{"compound": "wurtzite aluminum nitride", "system": "Sb on the N site, charge -1, spin 1/2, about Cs symmetry, nucleus: Al with 4 N at 1.86 to 1.93 Å and 1 Al at 2.63 Å, 2.63 Å from the atom with the most spin, mean of 2 alike", "method": "DD-PBE0 on HSE06 geometries", "remark": "the isotropic part lacks core polarization", "isotropic ²⁷Al hyperfine coupling a [MHz]": 9.65, "axial ²⁷Al hyperfine coupling b (A∥ = a + 2b) [MHz]": 8.65}